Simulation summary

At the LAK on r²SCAN geometries level, a Ga atom (bonded to 4 O; 3.04 Å from the defect) at interstitial H (charge +1; as a hydroxyl; nearest metals In at 2.3 Å, Zn at 2.4 Å, Zn at 2.4 Å, Ga at 2.7 Å and In at 2.8 Å) in amorphous InGaZnO4 (cooled at 3 K/ps) (remark: such values missed their lab check; a learned potential made the glass; includes a lasting rearrangement of the glass) shows a ⁷¹Ga quadrupole coupling C_Q (eQV_zz/h) of -25.9 MHz.